1. Na2CoP2O7 in P42/mnm, tetragonal, element: Na: DFT (r2SCAN) energy relative to competing phases after complete removal of sodium 226 meV atom⁻¹
2. NaFeF3 in Cmcm, orthorhombic, element: Na: DFT (r2SCAN) energy relative to competing phases after complete removal of sodium 97 meV atom⁻¹